According to HSE06, an O vacancy with added 2 H near the interface of amorphous SiO2 on amorphous InGaZnO4 (5.6 Å into the amorphous SiO2 from interface 1) (remark: one site in one model; one charge is only metastable; the passivant doesn't stay bonded at the defect; includes a wider rearrangement of the stack; an unsure charge correction; its depth differs with its charge; this method missed its lab check) has an E(+4/+3) − E$_{V}$, with E$_{V}$ of amorphous InGaZnO$_{4}$ of 4.51 eV.
At the HISS level, a Ga vacancy with added 2 H near the interface of amorphous Al2O3 on amorphous InGaZnO4 (2.2 Å into the amorphous InGaZnO4 from interface 1) (remark: one site in one model; a metastable level in HSE06; the passivant doesn't stay bonded at the defect; includes a wider rearrangement of the stack; an unsure charge correction; the same calculation in HSE06 missed its lab check) shows an E(0/-1) − E$_{V}$, with E$_{V}$ of amorphous InGaZnO$_{4}$ of 1.39 eV.
At the HSE06 level, extra O atom at an interstitial site near the amorphous HfO$_{2}$/amorphous InGaZnO$_{4}$ interface (3.2 Å into the amorphous HfO2 from interface 2, bonded to 1 Hf + 1 O at charge +2, bonded to 1 Ga + 2 In + 1 Zn at charge -2) (remark: one site in one model; one charge is only metastable; the defect moves or rebonds away from this site; its depth differs with its charge; this method missed its lab check) shows an E(0/-1) − E$_{V}$, with E$_{V}$ of amorphous InGaZnO$_{4}$ of 2.77 eV, an E$_{CBM}$(a-InGaZnO$_{4}$) − ε(0/-1) of -0.14 eV, an E(0/-1) − E$_{V}$, with E$_{V}$ of amorphous HfO$_{2}$ of 2.26 eV and an E$_{CBM}$(a-HfO$_{2}$) − ε(0/-1) of 3.29 eV.